thermal (plasma-free) ALD of Ru on Ru(10-15), Ru(tmm)(CO)3 + O2 chemistry, doses: 10 Pa for 2 s then 100 Pa for 10 s, with 5 s purges, tmm: trimethylenemethane by a mean-field microkinetic model on r2SCAN+rVV10//rev-vdW-DF2 (worse than guessing on published processes) (remark: this model missed its lab check; every site acts as a step edge in the model; the precursor already loosens a ligand as it lands; the model has no sink for the precursor's carbon, so any that stays limits growth; no sign that the precursor is stable; saturation is unsure, as dense layers rebuild the surface) => ALD window upper limit (scan range 50–400 °C) 400 °C
thermal ALD of Rh on Rh(111) from RhH(CO)4, then H2, doses: 10 Pa for 2 s then 100 Pa for 10 s, with 5 s purges by a mean-field microkinetic model on r2SCAN+rVV10//rev-vdW-DF2 (worse than guessing on published processes) (remark: this model missed its lab check; the model has no sink for the precursor's carbon, so any that stays limits growth; no sign that the precursor is stable; the slab's lower magnetic state isn't used; near this end, growth that counts as self-limited may still rise with the dose) => ALD window upper limit (scan range 50–400 °C) 100 °C